Computed values

compound & space group & system & method & result \\
\hline
scheelite-type ReAgO$_4$(001) surface & - & 8.5 Å thin film & HSE06@PBE & computed E$_g$ (direct) 3.836 eV \\
spinel In$_2$CdO$_4$ & Fd$\bar{3}$m & neutral vacancy on the indium sublattice ($\mathrm{V_{In}}$), 28-atom simulation cell & GGA-PBE & total magnetic moment per cell 3 μB; maximum local spin moment 0.375 μB \\